Simulation summary

bare a-InGaZnO₄, surface O atom (bonded to Ga, Zn and In, and to In of the adsorbate; 1.8 Å below the adsorbate-free surface's top heavy atom) beside intact adsorbed InCl3, at a coverage of 0.86/nm² by r2SCAN+rVV10 (remark: one small patch, and a learned potential made the glass) → oxygen–gallium bond length 1.89 angstrom, oxygen–zinc bond length 2.01 angstrom, oxygen–indium bond length 2.33 angstrom, interatomic distance of the O-In bond (substrate to adsorbate) 2.21 angstrom